an isolated pair of neutral F and Sb atoms, lowest electronic state found, the interaction energy over the bare nuclei's repulsion
functional: scalar-relativistic r²SCAN
remark: not checked against measurements
screening function (0.5 Å apart): 0.0692
screening function (0.6 Å apart): 0.0466
screening function (0.7 Å apart): 0.0324
screening function (0.8 Å apart): 0.0232
screening function (0.9 Å apart): 0.0167
screening function (1 Å apart): 0.0113